With optB88-vdW//rev-vdW-DF2, we obtain for N(CH3)2 adsorbed on Si-terminated tetragonal MoSi2(112) precovered with 1.2 N(CH3)2 per nm² (surface cell area 1.65 nm²) (remark: the same calculation in rev-vdW-DF2 missed its lab check on clean surfaces) a formation energy (against CH4(g), NH3(g) and H2(g)) of 0.55 eV. Calculations on interstitial H near the interface of SiO2 on relaxed Si0.5Ge0.5(001) (0.3 Å into the Si0.5Ge0.5 from interface 1, bonded to 2 Si at charge +1, bonded to 1 Si at charge -1, Fermi level at the VBM of Si0.5Ge0.5, against H2 molecules) with HSE06 (remark: one site in one model; not checked against measurements) yield a formation energy (charge +1) of 0.68 eV, a formation energy (charge 0) of 1.44 eV and a formation energy (charge -1) of 1.80 eV. Calculations on cyclo[CCHCHCHCH] adsorbed on Si-terminated NiSi2(111) precovered with 15.6 Si per nm² (surface cell area 1.15 nm²) with optB88-vdW//rev-vdW-DF2 (remark: the same calculation in rev-vdW-DF2 missed its lab check on clean surfaces; the surface itself rearranges; the layer rearranges into a lower form than its reference) yield a formation energy (against CH4(g) and H2(g)) of 4.86 eV. Calculations on N(CH3)2 adsorbed on Ni/Si-terminated NiSi(010) (axes b < a < c) with r²SCAN+rVV10//rev-vdW-DF2 (remark: the same calculation in rev-vdW-DF2 missed its lab check) yield a formation energy (against CH4(g), NH3(g) and H2(g)) of 0.74 eV. With r²SCAN+rVV10//rev-vdW-DF2, we obtain for SiFCH3 adsorbed on Co/Si-terminated CoSi2(110) (remark: the same calculation in rev-vdW-DF2 missed its lab check) a formation energy (against CH4(g), SiH4(g), HF(g) and H2(g)) of -1.87 eV. With HSE06, we obtain for Ga_Hf point defect close to the interface of amorphous HfO2 on amorphous In3GaZn2O8 (1.9 Å into the amorphous HfO2 from interface 1, at a site bonded to 8 O, Fermi level at the VBM of amorphous In3GaZn2O8, against α-Ga and hcp Hf) (remark: one site in one model; includes a wider rearrangement of the stack; not converged with the cell's size; a hybrid's energy for a metal is a doubtful reference; not checked against measurements) a formation energy (charge +1) of 5.41 eV. Calculations on atomic H adsorbed on Ni-terminated δ-Ni2Si(100) (axes b < a < c) precovered with 13.4 Si per nm² (1.05 nm² cell) with rev-vdW-DF2 (remark: this method missed its lab check on clean surfaces; the surface itself rearranges) yield a formation energy (against H2(g)) of -0.67 eV and a change in adsorption energy from the clean surface (positive if weaker) of -0.40 eV. Calculations on atomic oxygen adsorbed on the Si-terminated (210) surface of HfSi (b < c < a setting) with RPBE//rev-vdW-DF2 (remark: the same calculation in rev-vdW-DF2 missed its lab check) yield a formation energy (against H2O(g) and H2(g)) of -1.29 eV. Calculations on cyclo[CCHCHCHCH] adsorbed on Si-terminated MnP-type RhSi(011) (axes b < a < c) precovered with 15.2 Si per nm² (surface cell area 1.58 nm²) with r²SCAN+rVV10//rev-vdW-DF2 (remark: the same calculation in rev-vdW-DF2 missed its lab check on clean surfaces) yield a formation energy (against CH4(g) and H2(g)) of 5.82 eV and a change in adsorption energy from the clean surface (positive if weaker) of -0.39 eV. With HSE06, we obtain for an O vacancy near the interface of orthorhombic HfO2(100) on amorphous SiO2 (5.7 Å into the amorphous SiO2 from interface 1, at a site bonded to 2 Si, Fermi level at the VBM of orthorhombic HfO2, against O2 molecules) (remark: one site in one model; includes a wider rearrangement of the stack; not converged with the cell's size; not checked against measurements) a formation energy (charge -1) of 10.98 eV and a formation energy (charge -2) of 15.92 eV. With optB88-vdW//rev-vdW-DF2, we obtain for atomic H adsorbed on Si-terminated Mo3Si(110) precovered with 8.9 Cl per nm² (1.35 nm² cell) (remark: the same calculation in rev-vdW-DF2 missed its lab check on clean surfaces) a formation energy (against H2(g)) of -0.14 eV and a change in adsorption energy from the clean surface (positive if weaker) of -0.12 eV. With optB88-vdW//rev-vdW-DF2, we obtain for CH2C(O)CCO on Ir(211) with 3.7 preadsorbed O atoms per nm² (surface cell area 1.09 nm²) (remark: the same calculation in rev-vdW-DF2 missed its lab check on clean surfaces) a formation energy (against CH4(g), H2O(g) and H2(g)) of 5.45 eV and a change in adsorption energy from the clean surface (positive if weaker) of 0.98 eV. With RPBE//rev-vdW-DF2, we obtain for OH adsorbed on Rh(111) precovered with 1.9 (MeCp) per nm² (1.57 nm² cell) (remark: the same calculation in rev-vdW-DF2 missed its lab check on clean surfaces) a formation energy (against H2O(g) and H2(g)) of 0.50 eV. Calculations on atomic O adsorbed on Si-terminated NbSi2(10-12) precovered with 13.7 Si per nm² (1.53 nm² cell) with RPBE//rev-vdW-DF2 (remark: the same calculation in rev-vdW-DF2 missed its lab check on clean surfaces; the layer has a lower arrangement that the search missed) yield a formation energy (against H2O(g) and H2(g)) of -0.94 eV. With r2SCAN, we obtain for interstitial O near the interface of Al2O3 on 4H-SiC(0001) (0.4 Å into the amorphous Al2O3 from interface 2, the C face, (000-1), of 4H-SiC against Al2O3, bonded to 1 C + 2 Si at charge +2, bonded to 1 Al + 1 C at charge -2, Fermi level at the VBM of 4H-SiC, against O2 molecules) (remark: one site in one model; includes a wider rearrangement of the stack; involves a charge that breaks a bond of the interface's own; not converged with the cell's size; not checked against measurements) a formation energy (charge -1) of -1.40 eV and a formation energy (charge -2) of -1.04 eV. Calculations on N on O's site near the interface of amorphous Al2O3 on amorphous InGaZnO4 (1.4 Å into the amorphous Al2O3 from interface 2, at a site bonded to 3 Al, Fermi level at the VBM of amorphous InGaZnO4, against N2 molecules and O2 molecules) with HISS (remark: one site in one model; includes a wider rearrangement of the stack; not converged with the cell's size; not checked against measurements) yield a formation energy (charge +3) of 0.41 eV. With RPBE//rev-vdW-DF2, we obtain for atomic H adsorbed on Al-terminated RuAl(100) precovered with 2.5 (EtCp) per nm² (surface cell area 1.61 nm²) (remark: the same calculation in rev-vdW-DF2 missed its lab check on clean surfaces; the layer rearranges into a higher form than its reference, and a lower one may exist; the search may have missed a lower arrangement of the layer) a formation energy (against H2(g)) of 0.64 eV. Calculations on a C vacancy near the interface of nitrided SiO2 on the polar faces of 4H-SiC (0.8 Å into the 4H-SiC from interface 2, the C face, (000-1), of 4H-SiC against nitrided SiO2, at a site bonded to 1 O + 3 Si, Fermi level at the VBM of 4H-SiC, against graphite) with HSE06 (remark: one site in one model; not checked against measurements) yield a formation energy (charge +1) of -0.21 eV, a formation energy (charge 0) of 0.54 eV, a formation energy (charge -1) of 3.86 eV and a formation energy (charge -2) of 7.29 eV. With HISS, we obtain for self-trapped holes (a peroxide at charge +2) in amorphous Ga-Zn oxide (Ga:Zn = 1:2) (localized on atoms within a few Å of an O site at the valence band maximum, initial O–Zn 1.94, 1.95, 1.99, 2.04 Å, EF = E_CBM, referenced to the defect-free film) (remark: a learned potential made the glass; not checked against measurements, and a related check on crystals missed; one site in one model) a formation energy (charge +2) of 5.68 eV. With RPBE//rev-vdW-DF2, we obtain for atomic Si adsorbed on Si-terminated TaSi2(10-12) precovered with 7.9 Si per nm² (surface cell area 1.53 nm²) (remark: the same calculation in rev-vdW-DF2 missed its lab check on clean surfaces) a formation energy (against SiH4(g) and H2(g)) of 0.25 eV and a change in adsorption energy from the clean surface (positive if weaker) of 0.40 eV. Calculations on an O vacancy near the interface between monoclinic ZrO2(001) and amorphous SiO2, ZrO2 on top (5.9 Å into the monoclinic ZrO2 from interface 2, at a site bonded to 3 Zr, Fermi level at the VBM of monoclinic ZrO2, against O2 molecules) with r2SCAN (remark: one site in one model; not checked against measurements) yield a formation energy (charge +2) of -0.02 eV, a formation energy (charge +1) of 2.99 eV, a formation energy (charge 0) of 6.44 eV, a formation energy (charge -1) of 10.67 eV and a formation energy (charge -2) of 15.04 eV. Calculations on CH3CH(CH3)O adsorbed on Si/Ti-terminated Ti5Si3(0001) with optB88-vdW//rev-vdW-DF2 (remark: the same calculation in rev-vdW-DF2 missed its lab check; the program warned about an electronic state) yield a formation energy (against CH4(g), H2O(g) and H2(g)) of -0.81 eV. Calculations on an O vacancy near the interface of a-Al2O3 on ML MoS2 (in a-Al2O3, 2.6 Å from interface 2, site bonded to 3 Al, EF at the monolayer MoS2 VBM, referenced to molecular O2) with r²SCAN+rVV10 (remark: one site in one model; not checked against measurements) yield a formation energy (charge +1) of 4.54 eV and a formation energy (charge 0) of 6.36 eV. With RPBE//rev-vdW-DF2, we obtain for Al(CH3)2 on Al3Sc(111) (Al/Sc termination) precovered by N,N′-dimethylacetamidinate at 2.5 per nm² (2.03 nm² cell, Me-amd: N,N'-dimethylacetamidinate) (remark: the same calculation in rev-vdW-DF2 missed its lab check on clean surfaces) a formation energy (against Al(s), CH4(g) and H2(g)) of 2.29 eV. With rev-vdW-DF2, we obtain for CH2OH* on CO-precovered Mo(110), 7.1 CO nm⁻² (surface cell area 1.12 nm²) (remark: this method missed its lab check on clean surfaces) a formation energy (against CH4(g), H2O(g) and H2(g)) of 0.58 eV and a change in adsorption energy from the clean surface (positive if weaker) of 0.10 eV. Calculations on Al(C2H5)(hfac) adsorbed on Al/Cu-terminated η2-CuAl(001) (axes b < c < a) (hfac: hexafluoroacetylacetonate) with optB88-vdW//rev-vdW-DF2 (remark: the same calculation in rev-vdW-DF2 missed its lab check) yield a formation energy (against Al(s), CH4(g), H2O(g), HF(g) and H2(g)) of 5.79 eV. Calculations on Cu(P(CH3)3)Cp adsorbed on Al-terminated θ-CuAl2(001) precovered with 2.7 CH3CH(CH2)CH3 per nm² (surface cell area 1.83 nm²) with optB88-vdW//rev-vdW-DF2 (remark: the same calculation in rev-vdW-DF2 missed its lab check on clean surfaces; the search may have missed a lower arrangement of the layer) yield a formation energy (against Cu(P(CH3)3)Cp(g)) of -2.09 eV and a change in adsorption energy from the clean surface (positive if weaker) of -0.16 eV. Calculations on atomic P adsorbed on Pt(111) with r²SCAN+rVV10//rev-vdW-DF2 (remark: the same calculation in rev-vdW-DF2 missed its lab check) yield a formation energy (against PH3(g) and H2(g)) of -2.55 eV. With HSE06, we obtain for interstitial O atom in the vicinity of the a-HfO2/a-Al2O3 interface (3.2 Å into the amorphous HfO2 from interface 2, bonded to 1 Al + 1 Hf + 1 O at charge +2, bonded to 1 Al + 2 Hf at charge -2, Fermi level at the VBM of amorphous HfO2, against O2 molecules) (remark: one site in one model; includes a wider rearrangement of the stack; not converged with the cell's size; its depth differs with its charge; not checked against measurements) a formation energy (charge +2) of -1.05 eV. Calculations on oxygen vacancy near the a-La2O3/a-HfO2 interface (5.2 Å from interface 2 in a-HfO2, coordinated by 3 Hf, EF at the a-La2O3 VBM, chemical potential referenced to O2 molecules) with r2SCAN (remark: one site in one model; includes a wider rearrangement of the stack; not converged with the cell's size; a lower structure may be missing; not checked against measurements) yield a formation energy (charge +2) of 0.63 eV. With HISS, we obtain for near-interface V_O, SiO2 on the polar faces of Al0.25Ga0.75N (5.8 Å into amorphous SiO2 from interface 2 (N face, (000-1), of Al0.25Ga0.75N), site bonded to 2 Si, EF at the Al0.25Ga0.75N VBM, relative to O2 molecules) (remark: one site in one model; a nearby site is lower; a lower state of another sort isn't counted; not converged with the cell's size; not checked against measurements) a formation energy (charge +2) of 2.21 eV. Calculations on Al(iPr-amd)I adsorbed on Al-terminated NiAl(100) (iPr-amd: N,N'-diisopropylacetamidinate) with rev-vdW-DF2 (remark: this method missed its lab check; some starts fell apart, so it may be short-lived) yield a formation energy (against Al(s), CH4(g), NH3(g), HI(g) and H2(g)) of 2.10 eV.